Computed values

An O atom (bonded to 3 In; 2.91 Å from the defect) at an O vacancy holding one H (charge +1; as H on metal; the missing O was bonded to 3 In and 1 Ga; nearest metals Ga at 1.9 Å, In at 2.2 Å, In at 2.4 Å, In at 2.6 Å and Zn at 3.3 Å) in amorphous InGaZnO4 of low density (5.53 g/cm³) was studied in HSE06 on r2SCAN geometries (remark: such values missed their lab check; a learned potential made the glass; includes a lasting rearrangement of the glass), where its nuclear quadrupole coupling constant C_Q of ¹⁷O equals 5.38 MHz.